Calculated properties

formula; space group; case; method; remark; result
hexagonal AuMg3; P6_3cm; r2SCAN lattice parameters and atomic positions; PBEsol + Boltzmann transport with a constant relaxation time; "the same calculation in r2SCAN missed its lab check on Hall coefficients for a constant mean free path; a component's sign depends on the scattering that is assumed; may not be converged"; "ordinary weak-field Hall coefficient at 295 K (negative if electron-like) (field along a) 1.53 ×10⁻¹⁰ m³/C; ordinary weak-field Hall coefficient at 295 K (negative if electron-like) (field along c) 0.335 ×10⁻¹⁰ m³/C; ordinary weak-field Hall coefficient at 295 K (negative if electron-like) (averaged over directions) 1.13 ×10⁻¹⁰ m³/C"
delta′-dititanium nitride; I4_1/amd; r2SCAN lattice parameters and atomic positions; LAK + Boltzmann transport with a constant relaxation time; "the same calculation in r2SCAN missed its lab check on Hall coefficients for a constant mean free path; the mean Hall coefficient's sign depends on the scattering that is assumed"; "ordinary weak-field Hall coefficient at 295 K (negative if electron-like) (field along a) -1.37 ×10⁻¹⁰ m³/C; ordinary weak-field Hall coefficient at 295 K (negative if electron-like) (field along c) 0.246 ×10⁻¹⁰ m³/C; ordinary weak-field Hall coefficient at 295 K (negative if electron-like) (averaged over directions) -0.831 ×10⁻¹⁰ m³/C"
Ag; Fm-3m; r2SCAN structure; HSE06 + Boltzmann transport with a constant relaxation time; the same calculation in r2SCAN missed its lab check on Hall coefficients for a constant mean free path; ordinary weak-field Hall coefficient at 295 K (negative if electron-like) -0.846 ×10⁻¹⁰ m³/C
cubic Ga2PtLi; Fm-3m; r2SCAN lattice parameters and atomic positions; LAK + Boltzmann transport with a constant mean free path; the same calculation in r2SCAN missed its lab check; ordinary weak-field Hall coefficient at 295 K (negative if electron-like) 2.08 ×10⁻¹⁰ m³/C
La4C2Br5; Immm; r2SCAN structure, axes a < b < c; LAK + Boltzmann transport with a constant mean free path; "the same calculation in r2SCAN missed its lab check; without dispersion, so weakly bound layers or chains may lie too far apart; a component's sign depends on the scattering that is assumed; may not be converged; so anisotropic that a polycrystal's value can lie far from the mean; numerically unsure, as it hardly conducts in one direction"; "ordinary weak-field Hall coefficient at 295 K (negative if electron-like) (field along a) -9.48 ×10⁻¹⁰ m³/C; ordinary weak-field Hall coefficient at 295 K (negative if electron-like) (field along b) -20.3 ×10⁻¹⁰ m³/C; ordinary weak-field Hall coefficient at 295 K (negative if electron-like) (field along c) -14.0 ×10⁻¹⁰ m³/C; ordinary weak-field Hall coefficient at 295 K (negative if electron-like) (averaged over directions) -14.6 ×10⁻¹⁰ m³/C"
tetragonal Ru2YSi2; I4/mmm; r2SCAN lattice parameters and atomic positions; r2SCAN + SOC + Boltzmann transport with a constant mean free path; the same calculation in r2SCAN missed its lab check; "ordinary weak-field Hall coefficient at 295 K (negative if electron-like) (field along a) 2.04 ×10⁻¹⁰ m³/C; ordinary weak-field Hall coefficient at 295 K (negative if electron-like) (field along c) 1.10 ×10⁻¹⁰ m³/C; ordinary weak-field Hall coefficient at 295 K (negative if electron-like) (averaged over directions) 1.73 ×10⁻¹⁰ m³/C"
tetragonal Pt3Ge; I4/mcm; r2SCAN lattice parameters and atomic positions; PBEsol + Boltzmann transport with a constant relaxation time; "the same calculation in r2SCAN missed its lab check on Hall coefficients for a constant mean free path; the lattice has imaginary phonons at 295 K in one or more functionals"; "ordinary weak-field Hall coefficient at 295 K (negative if electron-like) (field along a) 4.62 ×10⁻¹⁰ m³/C; ordinary weak-field Hall coefficient at 295 K (negative if electron-like) (field along c) -25.3 ×10⁻¹⁰ m³/C; ordinary weak-field Hall coefficient at 295 K (negative if electron-like) (averaged over directions) -5.35 ×10⁻¹⁰ m³/C"
hexagonal Rh3YB2; P6/mmm; r2SCAN lattice parameters and atomic positions; HSE06 + Boltzmann transport with a constant mean free path; "the same calculation in r2SCAN missed its lab check; a component's sign depends on the scattering that is assumed; so anisotropic that a polycrystal's value can lie far from the mean"; "ordinary weak-field Hall coefficient at 295 K (negative if electron-like) (field along a) 2.39 ×10⁻¹⁰ m³/C; ordinary weak-field Hall coefficient at 295 K (negative if electron-like) (field along c) 5.75 ×10⁻¹⁰ m³/C; ordinary weak-field Hall coefficient at 295 K (negative if electron-like) (averaged over directions) 3.51 ×10⁻¹⁰ m³/C"
tetragonal Ni2SrSb2; I4/mmm; r2SCAN lattice parameters and atomic positions; LAK + Boltzmann transport with a constant relaxation time; the same calculation in r2SCAN missed its lab check on Hall coefficients for a constant mean free path; "ordinary weak-field Hall coefficient at 295 K (negative if electron-like) (field along a) 2.61 ×10⁻¹⁰ m³/C; ordinary weak-field Hall coefficient at 295 K (negative if electron-like) (field along c) -0.492 ×10⁻¹⁰ m³/C; ordinary weak-field Hall coefficient at 295 K (negative if electron-like) (averaged over directions) 1.58 ×10⁻¹⁰ m³/C"
hexagonal Pd2Ge; P-62m; r2SCAN structure; LAK + Boltzmann transport with a constant relaxation time; "the same calculation in r2SCAN missed its lab check on Hall coefficients for a constant mean free path; the mean Hall coefficient's sign depends on the scattering that is assumed"; "ordinary weak-field Hall coefficient at 295 K (negative if electron-like) (field along a) 1.98 ×10⁻¹⁰ m³/C; ordinary weak-field Hall coefficient at 295 K (negative if electron-like) (field along c) -4.84 ×10⁻¹⁰ m³/C; ordinary weak-field Hall coefficient at 295 K (negative if electron-like) (averaged over directions) -0.291 ×10⁻¹⁰ m³/C"
orthorhombic Al6Fe; Cmcm; at the r2SCAN equilibrium geometry, lattice constants ordered b < a < c; r2SCAN + Boltzmann transport with a constant relaxation time; "this method missed its lab check on Hall coefficients for a constant mean free path; a component's sign depends on the scattering that is assumed; so anisotropic that a polycrystal's value can lie far from the mean"; "ordinary weak-field Hall coefficient at 295 K (negative if electron-like) (field along a) 0.234 ×10⁻¹⁰ m³/C; ordinary weak-field Hall coefficient at 295 K (negative if electron-like) (field along b) 3.84 ×10⁻¹⁰ m³/C; ordinary weak-field Hall coefficient at 295 K (negative if electron-like) (field along c) 22.4 ×10⁻¹⁰ m³/C; ordinary weak-field Hall coefficient at 295 K (negative if electron-like) (averaged over directions) 8.83 ×10⁻¹⁰ m³/C"
CsCl-type TlCa; -; r2SCAN lattice parameters and atomic positions; r2SCAN + Boltzmann transport with a constant mean free path; this method missed its lab check; ordinary weak-field Hall coefficient at 295 K (negative if electron-like) 0.476 ×10⁻¹⁰ m³/C
tetragonal SnAu2Y2; P4_2/mnm; r2SCAN lattice parameters and atomic positions; r2SCAN + Boltzmann transport with a constant mean free path; "this method missed its lab check; the bands' parts of the mean Hall coefficient nearly cancel, so unequal scattering could change even its sign; so anisotropic that a polycrystal's value can lie far from the mean"; "ordinary weak-field Hall coefficient at 295 K (negative if electron-like) (field along a) -4.91 ×10⁻¹⁰ m³/C; ordinary weak-field Hall coefficient at 295 K (negative if electron-like) (field along c) 2.68 ×10⁻¹⁰ m³/C; ordinary weak-field Hall coefficient at 295 K (negative if electron-like) (averaged over directions) -2.38 ×10⁻¹⁰ m³/C"
cubic Hg4Pt; Im-3m; r2SCAN lattice parameters and atomic positions; r2SCAN + SOC + Boltzmann transport with a constant relaxation time; the same calculation in r2SCAN missed its lab check on Hall coefficients for a constant mean free path; ordinary weak-field Hall coefficient at 295 K (negative if electron-like) 32.5 ×10⁻¹⁰ m³/C
orthorhombic NaTl (sodium thallide); Cmcm; r2SCAN-optimized geometry, lattice parameters a > b > c; HSE06 + Boltzmann transport with a constant mean free path; "the same calculation in r2SCAN missed its lab check; a component's sign depends on the scattering that is assumed; so anisotropic that a polycrystal's value can lie far from the mean"; "ordinary weak-field Hall coefficient at 295 K (negative if electron-like) (field along a) 1.11 ×10⁻¹⁰ m³/C; ordinary weak-field Hall coefficient at 295 K (negative if electron-like) (field along b) -5.73 ×10⁻¹⁰ m³/C; ordinary weak-field Hall coefficient at 295 K (negative if electron-like) (field along c) 1.06 ×10⁻¹⁰ m³/C; ordinary weak-field Hall coefficient at 295 K (negative if electron-like) (averaged over directions) -1.18 ×10⁻¹⁰ m³/C"
SrIrP; P213; r2SCAN structure; HSE06 + Boltzmann transport with a constant relaxation time; the same calculation in r2SCAN missed its lab check on Hall coefficients for a constant mean free path; ordinary weak-field Hall coefficient at 295 K (negative if electron-like) 9.90 ×10⁻¹⁰ m³/C